Computed values

Crystal & Space group & Case & Theory & Remark & Electron affinity [eV] & lab value \\
\hline
RbHgBiBr$_{6}$ (11$\bar{2}$0) & P312, trigonal & 11.0 Å thick film & LDA & - & 3.94 & - \\
orthorhombic silver indium diselenide (010) & - & 12.8 Å thick film & PBEsol+D3 & - & 4.73 & - \\
Zr$_{2}$Sn$_{2}$S$_{7}$Se & Pm, monoclinic & free-standing 2D crystal, N = 2 layers & LDA & doubtful & 6.44 & - \\
Al$_{2}$CS (110) & I$\bar{4}$2d, tetragonal & 8.9 Å thick film & PBEsol & - & 4.15 & - \\
CuSn$_{2}$GaO$_{4}$ (100) & C2/m, monoclinic & 11.3 Å thick film & HISS & - & 3.02 & - \\
CoSb2O6 & P-31m & (10-10) surface, 9.0 Å film & HSE06 & not the ground state & 5.53 & - \\
K$_{5}$H$_{4}$F (100) & Immm, orthorhombic & 5.9 Å thick film & HSE06 & - & 0.70 & - \\
NaC & Immm & (010) surface, 10.8 Å film & HSE12 & - & 1.35 & - \\
W$_{2}$Mo$_{3}$Se$_{10}$ & - & substitutional phosphorus impurity at the selenium site (site 2 of 5) in a sheet, substitution level 1/20 & TASK & - & 5.16 & - \\
InGaTe$_{2}$ & P3m1, trigonal & free-standing 2D crystal, N = 2 layers & r2SCAN+rVV10 & doubtful & 3.98 & - \\
CaMgS2 & - & (001) film, about 8 Å thick (on the ordered crystal's own axes), with Mn for the outermost Mg & HSE06 & - & 2.03 & - \\
Tl$_{4}$InI$_{5}$ & - & (010)-oriented slab, around 10 Å in thickness & LDA & - & 3.26 & - \\
CaO3 & Aea2 & (100) surface, 11.3 Å film & HSE06 & - & 1.25 & - \\
SnPt$_{3}$S$_{8}$ & - & neutral sulfur vacancy defect (site 2 of 4) in a sheet, 36-atom supercell & PBEsol & doubtful & 5.19 & - \\
CsYMnBr6 & P312 & (11-20) surface, 7.0 Å film & LDA & - & 4.25 & - \\
Bi5SbS3Te6 & - & neutral S vacancy (site 1 of 3) in a sheet, 30-atom cell & LDA & doubtful: the cells may differ in a second way, such as a distortion that only some of them made, so their differences needn't come from the stated change & 4.49 & - \\
cuprous iodide & - & free-standing 2D crystal & HISS & - & 2.06 & - \\
Bi$_{2}$SSe$_{2}$ & - & neutral selenium vacancy defect (6-fold site) in a sheet, 35-atom supercell & HSE06 & doubtful & 5.01 & - \\
Ga$_{2}$Al$_{3}$Sb$_{5}$ (100) & I$\bar{4}$m2, tetragonal & 8.7 Å thick film & r2SCAN & - & 3.99 & - \\
CdHg2Zn2Se5 & I-4m2 & (100) surface, 8.3 Å film & LDA & - & 4.60 & - \\
InAl$_{2}$P$_{2}$As (010) & Cm, monoclinic & 4.0 Å thick film & HSEsol & - & 3.49 & - \\
CsKC$_{2}$ (010) & Pnma, orthorhombic & 8.8 Å thick film & HISS & - & 0.69 & - \\
PbS & P63/mmc & (11-20) surface, 4.1 Å film & LDA & - & 3.56 & PbS (Fm-3m): electron affinity 4.6 eV (300 K) \\
magnesium molybdate & C2/c, monoclinic & free-standing 2D crystal, layer number N = 1 & MGGAC & - & 4.76 & - \\